First-principles data

Formula & Symmetry & Method & ρ(300 K) [uOhm cm] \\
\hline
tetragonal V$_{2}$La$_{3}$N$_{6}$ & I4/mmm & r2SCAN & 72.6 \\
BaHgSbH & P4/nmm & PBEsol & 109.2 \\
NiAs-type cobalt monoantimonide & P6$_{3}$/mmc & r2SCAN & 10.1 \\
hexagonal ZrP & P63/mmc & PBEsol & 24.7 \\
hexagonal Sc$_{2}$NSe & P6$_{3}$/mmc & PBEsol & 28.7 \\
orthorhombic ZnCuNi & Pmm2 & PBEsol & 4.3 \\
tetragonal Co$_{2}$HfSi$_{2}$ & I4/mmm & PBEsol & 12.7 \\
tetragonal Ru$_{2}$LaGe$_{2}$ & I4/mmm & PBEsol & 17.6 \\
tetragonal TcTi$_{2}$B$_{2}$ & P4/mbm & r2SCAN & 11.1 \\
hexagonal BiHf$_{2}$P & P6$_{3}$/mmc & PBEsol & 28.0 \\
rhombohedral TiZrB$_{2}$C & R3m & PBEsol & 6.9 \\
cubic BeCuPd$_{2}$ & Fm$\bar{3}$m & PBEsol & 3.9 \\